DFT results

We ran r²SCAN on orthorhombic ordered InAs₀.₂₅P₀.₇₅ (Amm2) and found that its V/N is 26.4 A^3/atom.
We ran r²SCAN on C14 TiZn₂ (spin-unpolarized) and found that its E_form is -0.21 eV per atom.
We ran OFR2 on Au2TiAl (Fm-3m) and found that its ρ is 11.98 g/cc and its density of states at the Fermi level is 0.46 per eV per atom.
When tetragonal Ag2 Be1 Sn1 Te4 (I4̄) is calculated with r²SCAN+rVV10, the ρ is 5.95 g/cc, the decomposition energy ΔE_d (compound minus competing phases) is 23 meV/atom and the cohesive energy is 3.18 eV per atom.
When the (110) facet of orthorhombic Co1 Ga1 Mg1 (Imma) is calculated with r²SCAN, the electron work function is 3.96 eV.
When CsCl-type RuGa is calculated with r²SCAN, the G-modulus is 103 GPa and the Young's modulus E is 269 GPa.
When TeO3 (R-3c) is calculated with diffusion Monte Carlo on cohesion (with LDA's fixed nodes, against r²SCAN), the cohesive energy correction ΔE_coh from diffusion quantum Monte Carlo is -0.35 eV per atom.
When orthorhombic barium monoferrite (Cmc2₁) is calculated with r²SCAN, the ρ is 4.83 g/cc, the decomposition energy ΔE_d (compound minus competing phases) is -45 meV/atom and the cohesive energy is 5.43 eV per atom. In the lab, BaFe2O4 (Cmc21) shows a density of 4.806 g/cm³ (orthorhombic, X-ray density, XRD Rietveld refinement).
We ran r²SCAN on the (101̄1) facet of trigonal Ge2 O6 Zr1 (P3̄1m) and found that its γ_surf is 1.26 J m⁻².
We ran HSE06, with r²SCAN's spin-orbit correction on tetragonal Cu1 Ga1 Ge1 S4 (I4̄) and found that its theoretical absorber band gap in the cell is 2.82 eV.
We ran HSE on orthorhombic Cd1 Hg2 S1 Te2 (Cmc2₁) and found that its theoretical bandgap energy is 0.66 eV.
When Sc2TiN3 (I4/mmm) is calculated with r²SCAN, the G-modulus is 184 GPa and the Young's modulus E is 437 GPa.